{"formula": "pristine (110) surface of rutile SnO₂", "case": "ordered monolayer of the amine C4H11N (R-NH2 → RNH2*, R = butyl)", "xc": "rev-vdW-DF2", "remark": "this kind of calculation missed its lab check; sensitive to the slab's thickness; at one density or more, not every molecule is bonded to the surface", "most favourable monolayer density in terms of energy per molecule (of 2.33, 3.11 and 4.66) [molecules/nm²]": 2.33}